Calculated properties

We ran PET-OMAD-S (machine-learned potential) on TiNbGe2Si2 [C2] (+1.5% shear strain between [010] and [100]) and found that its energy relative to the unstrained cell is 1.069 meV/atom and its shear stress is 1.521 GPa.
When tetragonal FeCuBaYO₅ [#99] ((001) in-plane biaxial strain of -1.5%) is calculated with PET-OMat-S (machine-learned potential), the energy relative to the unstrained cell is 5.544 meV/atom and the mean in-plane stress, positive in tension is -4.563 GPa.